DFT results

formula & symmetry & method & bulk modulus [GPa] \\
\hline
Cs$_6$K$_4$Pd$_3$Pt$_2$C$_{10}$ & P1 & r²SCAN & 35 \\
K$_3$CuO$_2$ (potassium copper oxide) & Pnnm & r2SCAN+U & 32 \\
LaYGa$_2$O$_6$ (lanthanum yttrium gallium oxide) & R3 & r²SCAN & 169 \\
MgCd$_2$Sb$_6$ (magnesium cadmium antimonide) & F222 & r2SCAN+rVV10 & 35 \\
PbPtSe$_3$ (lead platinum selenide) & P2$_1$/m & r2SCAN+rVV10 & 44 \\
AgCdP (silver cadmium phosphide) & F-43m & r²SCAN & 76 \\
MgIr2O4 & Fd-3m & r²SCAN & 184 \\
MgPd$_2$PtAl$_2$ intermetallic & Pmc2$_1$ & r²SCAN & 153 \\
CuBeF$_4$ (copper beryllium fluoride) & P2$_1$/c & r2SCAN+U+rVV10 & 47 \\
Ta$_3$Si$_2$ (tantalum silicide) & P4/mbm & r2SCAN+rVV10 & 228 \\
Ca$_5$Sn$_2$Ge$_2$Te$_3$ & P4/mmm & r²SCAN & 43 \\
Zr$_3$RhIr$_2$In$_3$ intermetallic & P-62m & r²SCAN & 157 \\